Compound & Space group & Method & Remark & Formation energy from the elements [eV per atom] \\
\hline
Sn7S3SeTe3 & R3m & LAK & doubtful: it includes the strain energy of another functional's geometry & -0.2 \\
trigonal Ba$_{6}$SbP$_{5}$ & P31m, no. 157 & GAM & - & -0.7 \\
rhombohedral Ir$_{3}$Co$_{4}$ & R3m, no. 160 & PET-OMat-S (machine-learned potential) & - & 0.1 \\
monoclinic C$_{2}$H$_{6}$Zn & P2$_{1}$/c, no. 14 & PET-MAD-S 1.6+D3(BJ) (machine-learned potential) & - & 0.0 \\
tetragonal ZrCdAl$_{2}$ & P4/mmm, no. 123 & vdW-DF2 & - & -0.3 \\
monoclinic Li$_{2}$Sn$_{3}$PbTe$_{6}$ & C2/m, no. 12 & r2SCAN & - & -0.5 \\
cubic TaNbW$_{2}$ & Fm$\bar{3}$m, no. 225 & SCAN & doubtful: it includes the strain energy of another functional's geometry & -0.1 \\
hexagonal ScAuNiGa & P6$_{3}$mc, no. 186 & HSE06 & doubtful: it includes the strain energy of another functional's geometry & -0.7 \\